* monoclinic AlPSe4 (space group C2/c): r²SCAN+rVV10 shifted to the HSE06 gap refractive index at 589 nm (at 43° from c) 2.38, refractive index at 589 nm (at 17° from a) 2.42, refractive index at 589 nm (along b) 2.64
* rhombohedral Na3Cr3GeSe8 (space group R-3m): r²SCAN shifted to the HSE06 gap refractive index at 589 nm (across c) 3.97, refractive index at 589 nm (along c) 3.00
* monoclinic Cs3Mo2O8H (space group C2/m): r²SCAN shifted to the HSE06 gap refractive index at 589 nm (nearly perpendicular to the ab plane) 1.73, refractive index at 589 nm (along b) 1.81, refractive index at 589 nm (at 7° from a) 1.83
* Ba2SrReO6 (space group R-3): r²SCAN shifted to the HSE06 gap refractive index at 589 nm (across c) 0.35, refractive index at 589 nm (along c) 0.02
* monoclinic Na3La2AcSe6 (space group C2/m): r²SCAN+rVV10 shifted to the HSE06 gap refractive index at 589 nm (perpendicular to the ab plane) 2.38, refractive index at 589 nm (along b) 2.52, refractive index at 589 nm (along a) 2.52
* trigonal CaBeSbH (space group P3m1): r²SCAN shifted to the HSE06 gap refractive index at 589 nm (across c) 3.44, refractive index at 589 nm (along c) 3.08
* SrCeInCl6 (space group P-31c): r²SCAN+U shifted to the HSE06 gap refractive index at 589 nm (across c) 1.68, refractive index at 589 nm (along c) 1.65
* triclinic C8H6N2O5W (space group P-1): r²SCAN+rVV10 shifted to the HSE06 gap refractive index at 589 nm (at 29° from b) 1.96, refractive index at 589 nm (at 15° from c) 2.20, refractive index at 589 nm (at 34° from a) 2.30
* KAgScBr6 (space group C2): r²SCAN+rVV10 shifted to the HSE06 gap refractive index at 589 nm (along b) 1.67, refractive index at 589 nm (at 15° from a) 1.77, refractive index at 589 nm (at 20° from c) 2.15
* monoclinic K2WO2F4 (space group C2/m): r²SCAN shifted to the HSE06 gap refractive index at 589 nm (at 31° from c) 1.58, refractive index at 589 nm (along b) 1.59, refractive index at 589 nm (at 32° from a) 1.97
* tetragonal CuHgMnSnSe4 (space group I-4): r²SCAN+rVV10 shifted to the HSE06 gap refractive index at 589 nm (across c) 2.99, refractive index at 589 nm (along c) 3.28
* trigonal CrPaSiO6 (space group P-31c): r²SCAN+U shifted to the HSE06 gap refractive index at 589 nm (across c) 2.23, refractive index at 589 nm (along c) 2.06
* rhombohedral Ag2Ta4O11 (space group R-3c): r²SCAN shifted to the HSE06 gap refractive index at 589 nm (across c) 2.24, refractive index at 589 nm (along c) 2.34
* orthorhombic La2ZnS4 (space group Pnma): r²SCAN+rVV10 shifted to the HSE06 gap refractive index at 589 nm (along a) 2.42, refractive index at 589 nm (along b) 2.44, refractive index at 589 nm (along c) 2.39
* triclinic C7H9FN2O2 (space group P-1): r²SCAN+rVV10 shifted to the HSE06 gap refractive index at 589 nm (at 43° from a) 1.49, refractive index at 589 nm (at 47° from a) 1.75, refractive index at 589 nm (at 27° from b) 1.89
* Rb3YNp2Se6 (space group C2/m): r²SCAN+rVV10 shifted to the HSE06 gap refractive index at 589 nm (nearly perpendicular to the ab plane) 2.31, refractive index at 589 nm (at 5° from a) 2.70, refractive index at 589 nm (along b) 3.05